First-principles data

| Formula | Symmetry | System | Theory | Remark | Surface formation energy [J m⁻²] |
|---|---|---|---|---|---|
| ordered PtCd0.5Zn0.5(110) surface | P4/mmm | t_film = 4.1 Å | PET-OMat-S (machine-learned potential) | - | 1.21 |
| PbSrTe2(11-20) surface | R-3m | t_film = 9.4 Å | CHGNet 0.3.0 (machine-learned potential) | - | 0.24 |
| WTa(010) surface | Cmmm | t_film = 9.2 Å | WC | doubtful: it includes the strain energy of another functional's geometry | 2.95 |
| hexagonal GaInO3(10-10) surface | P63/mmc | t_film = 11.5 Å | DFT (PBEsol) | - | 1.04 |
| Sc2YN3(010) surface | Immm | t_film = 7.0 Å | PET-MAD-S 1.6 (machine-learned potential) | - | 1.27 |
| anti-CdI2-type Ti2O | P-3m1 | (10-10) surface, 12.8 Å film | DFT (PBEsol) | - | 2.88 |
| Ga3Ni2(0001) surface | P-3m1 | t_film = 14.8 Å | PET-OMat-S (machine-learned potential) | - | 1.37 |
| zinc monoxide(10-10) surface | - | t_film = 8.4 Å | PW91 | - | 1.06 |
| Ge2BiSbTe5 | Cm | (010) surface, 12.3 Å film | DFT (PBEsol) | doubtful: it includes the strain energy of another functional's geometry | 0.20 |
| Re2B(101) surface | I4/mcm | t_film = 7.0 Å | DFT-LDA | - | 3.75 |
| B1 lithium hydride(001) surface | - | t_film = 22.1 Å | PBEsol+D3(BJ) | doubtful: it includes the strain energy of another functional's geometry | 0.80 |
| TiGeSi | C2/c | (001) surface, 8.6 Å film | DFT (PBEsol) | - | 1.93 |